Calculated properties

## InHCl (I4/mmm), external pressure of 2 GPa
GLLB-SC results
calculated smallest direct gap: 4.297 eV